First-principles data

* CuTiS2 (P63/mmc): r2SCAN+rVV10 enthalpy of formation -0.98 eV atom⁻¹
* orthorhombic ErNi2ScO5 (Pmc2_1): r2SCAN+U (remark: 4f moments left out) magnetic moment per atom 0.00 μ_B/atom
* orthorhombic Au2TiSi (Pmmn): r2SCAN enthalpy of formation -0.38 eV atom⁻¹
* trigonal FeScGaAlN4 (P-3m1): r2SCAN ρ_calc 4.74 g/cm³, decomposition energy ΔEd (compound minus competing phases) 114 meV per atom, atomisation energy per atom 5.32 eV atom⁻¹, N(EF) 0.20 per eV per atom
* orthorhombic CsK2LiGe4 (Pnma): HSEsol magnetic moment per atom 0.00 μ_B/atom
* K2Hg3Sn2 (R-3m): r2SCAN+rVV10 bulk modulus 13 GPa
* CuSc2S4 (Fd-3m): r2SCAN enthalpy of formation -1.59 eV atom⁻¹
* hexagonal Hf3PtC2 (P6_3/mmc), (0001) surface plane: r2SCAN γ_surf 1.75 J/m2